## HfTi3O8 in P2/m, V substituting for Ti (site 1 of 2), 1 in 6
DFT-PBE results
remark: doubtful
total spin magnetic moment of the cell: 1 μ_B

## lautite (CuAsS), (100) slab, 16.9 Å thin film
DFT-r2SCAN results
average nearest-neighbor distance: 2.255 Å
height difference between the highest and lowest nuclei in the film: 15.26 Å
smallest interatomic separation: 2.217 Å

## Hg2TeS in P-4m2
Stillinger-Weber (force field) results
modulus of rigidity (Hill average): 16.48 GPa
VRH-averaged elastic modulus E: 44.65 GPa
mixing energy relative to HgTe and HgS in the F-43m structure: 22.96 meV/atom
Poisson's ratio νH in the Hill approximation: 0.354
longitudinal acoustic velocity (polycrystalline average): 3.022 km s⁻¹
vt (polycrystal): 1.435 km s⁻¹

## ordered WNbAs0.5P1.5 in Fmm2, neutral W-on-Nb antisite, 24-atom simulation cell
DFT-PBEsol results
average outward movement of the atoms coordinating the defect site: -0.026 Å
maximum host-atom displacement Δr_max: 0.042 Å

## CoCrSi2 in P21
DFT-PBE results
smallest interatomic separation: 2.273 Å

## strontium tungstate (SrWO4) in I4_1/amd, substitutional vanadium on the W site, V doping level: 12.5%
PBEsol+U results
total spin magnetic moment of the cell: 1 μ_B
highest spin moment of any atom: 0.255 μ_B

## CSiO4 in I4_1md, substitutional P on the O site (1-fold site), sublattice concentration 1/16
SevenNet-0 (machine-learned potential) results
substitutional energy: 4.76 eV

## Si4GeC3 in P-43m, P substituting for Ge, 1 in 4
MACE-MPA-0 (machine-learned potential) results
substitutional energy: -1.10 eV